Calculated properties

DD-r2SCAN predicts that the tin–vacancy complex (Sn(Ga)–V(Ga)) in gallium nitride (most stable geometry for each charge state) (remark: not checked against measurements) has a lowest principal elastic dipole moment at charge -1 and E_F = E_v (positive sign: defect expands the lattice) of 8.4 eV, a middle eigenvalue of the elastic dipole tensor, charge state -1, E_F at the valence band maximum (positive for lattice expansion) of 10.3 eV and an elastic dipole tensor, max. principal value (q = -1, E_F at VBM, > 0 for expansion) of 12.8 eV.
DFT (r2SCAN) gives interstitial Sb in rutile SnO2 in P42/mnm (in the lowest form on its migration path) (remark: not checked against measurements) a lowest principal elastic dipole moment at charge +3 and E_F = E_v (positive sign: defect expands the lattice) of 25.6 eV, a middle eigenvalue of the elastic dipole tensor, charge state +3, E_F at the valence band maximum (positive for lattice expansion) of 33.4 eV and an elastic dipole tensor, max. principal value (q = +3, E_F at VBM, > 0 for expansion) of 35.0 eV.
DFT (r2SCAN) predicts that the complex formed by aluminum replacing silicon and vanadium replacing silicon in 4H-silicon carbide in P63mc (most stable geometry for each charge state) (remark: not checked against measurements) has a lowest principal elastic dipole moment at charge -1 and E_F = E_v (positive sign: defect expands the lattice) of 8.7 eV, a middle eigenvalue of the elastic dipole tensor, charge state -1, E_F at the valence band maximum (positive for lattice expansion) of 9.9 eV and an elastic dipole tensor, max. principal value (q = -1, E_F at VBM, > 0 for expansion) of 13.0 eV.
HSEsol predicts that Sb on Ge's site next to a vacancy of Ge in rutile GeO2 in P42/mnm (in its lowest form at each charge) (remark: not checked against measurements) has a lowest principal elastic dipole moment at charge -3 and E_F = E_v (positive sign: defect expands the lattice) of 13.5 eV, a middle eigenvalue of the elastic dipole tensor, charge state -3, E_F at the valence band maximum (positive for lattice expansion) of 20.0 eV and an elastic dipole tensor, max. principal value (q = -3, E_F at VBM, > 0 for expansion) of 25.6 eV.